At the r²SCAN+rVV10 level, a Nb atom (bonded to 5 Cl, and to Al of the surface) of intact adsorbed NbCl5 on bare RuAl(110) (coverage 1.00 per nm²) (remark: at best metastable, as a reacted form is lower) shows a min. Nb-Cl bond distance of 2.38 Å, a longest Nb–Cl bond length of 2.44 Å, a niobium–aluminum bond distance to the surface of 2.62 Å and a vertical offset Δz from the highest non-H atom of the pre-adsorption surface of 2.3 Å.

At the r²SCAN+rVV10 level, a Nb atom (bonded to 5 Cl, and to O of the surface) of intact adsorbed NbCl5 on α-cristobalite SiO2(101) with 4.9 single silanols per nm² (coverage 0.61 per nm²) shows a min. Nb-Cl bond distance of 2.26 Å, a longest Nb–Cl bond length of 2.37 Å, a niobium–oxygen bond distance to the surface of 2.31 Å and a vertical offset Δz from the highest non-H atom of the pre-adsorption surface of 1.9 Å.